DFT results

Task: estimate the r²SCAN+rVV10 result for Sc₃₁As₁₀S₃₀ (No. 2).
Answer: bulk modulus B 70 GPa

Task: estimate the r2SCAN result for Mg8Ni3CdSb3Te6 (P3m1).
Answer: bulk modulus B 61 GPa

Task: estimate the r2SCAN result for CaZr₂₀Nb₆N₂₇ (calcium zirconium niobium nitride) (No. 225).
Answer: bulk modulus B 268 GPa

Q: What does r2SCAN give for Zn₂Ga₂S₅ (zinc gallium sulfide) (No. 1)?
A: The bulk modulus B is 54 GPa.

Q: What does r2SCAN give for Ta₂GeB₃ (No. 63)?
A: The bulk modulus B is 228 GPa.

Q: What does r²SCAN+U give for Nb₇V₈O₂₈(PO₄) (No. 1)?
A: The bulk modulus B is 194 GPa.

Task: estimate the r2SCAN result for LaYPb6 (Fm-3m).
Answer: bulk modulus B 53 GPa

Task: estimate the r²SCAN+rVV10 result for NaBa₂La₄Ni₂Zn₁₆Si₂ (No. 139).
Answer: bulk modulus B 39 GPa